{"compound": "HfZr4Se7Te3", "space_group": "P3m1, trigonal", "system": "phosphorus replacing selenium (P_Se) (site 7 of 7), substituted fraction x = 1/21", "method": "HSE12s", "density of states within about 0.4 eV of the Fermi level [states/eV per atom]": 0.143}
{"compound": "Rb4NiO4", "space_group": "C2/m, monoclinic", "method": "vdW-DF", "net moment [μB/atom]": 0.22}
{"compound": "Rh2Pd13", "space_group": "P-1", "system": "(010) surface, 11.6 Å film", "method": "HISS", "net moment [μB/atom]": 0.62}
{"compound": "(11-20)-oriented Ag3Cu2Al3 surface", "space_group": "R3m, rhombohedral", "system": "slab thickness = 4.2 Å", "method": "PET-MAD-S 1.6 (machine-learned potential)", "surface energy [J/m2]": 1.19}
{"compound": "MoNCl3", "space_group": "P-1, triclinic", "system": "neutral molybdenum monovacancy (V_Mo) (site 2 of 2), periodic cell with 40 atoms", "method": "PBEsol+DMFT", "largest lasting moment of a d shell in the paramagnet [μB]": 0.063, "largest instantaneous moment of a d shell [μB]": 1.665}
{"compound": "V3CoNi2Si3", "space_group": "P3m1, trigonal", "method": "r²SCAN", "lattice constant a [Å]": 3.722, "lattice constant c [Å]": 10.04}
{"compound": "Ti2WMoSe8", "space_group": "Imm2, orthorhombic", "system": "arsenic replacing selenium (As_Se) (site 3 of 4), substituted fraction x = 1/16", "method": "r²SCAN+D3(BJ)", "lattice constant a [Å]": 3.394, "lattice constant b [Å]": 25.28, "lattice constant c [Å]": 5.880, "mean distance from the doped site to its 3 nearest neighbours [Å]": 2.513, "change in volume per atom [%]": -0.973}
{"compound": "MgZnGeSi2O8", "space_group": "Cm, monoclinic", "method": "r²SCAN", "volume [Å³/atom]": 10.6}
{"compound": "Mg2PbMnO6", "space_group": "R3", "system": "In substituting for Mg (site 1 of 2), 1 in 8", "method": "PBEsol+DMFT", "largest lasting moment of a d shell in the paramagnet [μB]": 3.069, "largest instantaneous moment of a d shell [μB]": 3.272}
{"compound": "VWCr2", "space_group": "Fm-3m, cubic", "method": "r²SCAN", "energy of formation [eV/atom]": 0.07}
{"compound": "Ba2IrAgC", "space_group": "P4/mmm, tetragonal", "system": "neutral iridium monovacancy (V_Ir), 30-atom cell, chemical potentials of the pure elements", "method": "SevenNet-l3i5 (machine-learned potential)", "remark": "doubtful", "defect formation energy [eV]": 1.20}
{"compound": "(11-20)-oriented Rb2MnHgCl6 surface", "space_group": "R-3, rhombohedral", "system": "slab thickness = 10.9 Å", "method": "r²SCAN", "remark": "not the ground state", "surface energy [J/m2]": 0.15}